Compound; Space group; Functional; Remark; Harmonic average of the effective mass of holes over crystal directions [m_0]
NaZnCl3; R-3; DFT-LDA; doubtful; 1.542